Simulation summary

| compound | system | method | remark | core-level Ge 3d5/2 binding energy (from the vacuum level of the adsorbate-free surface, calibrated to one measured line) [eV] | core-level Ge 3d5/2 binding-energy shift (relative to the substrate's own line) [eV] |
|---|---|---|---|---|---|
| clean (100) surface of germanium with p(2×2) ordering of buckled dimers | surface Ge atom (bonded to 3 Ge, and to Cl of the adsorbate; 0.5 Å below the adsorbate-free surface's top heavy atom) beside reacted SiHCl3 (split into Cl2HSi (on Ge) and Cl (on Ge)), surface coverage 0.78 nm⁻² | PBEsol ΔSCF on r2SCAN+rVV10 geometries | its lab check passed, but had no case like this; a 3p hole stands in for the 3d one; other products may be lower | 34.27 | 0.44 |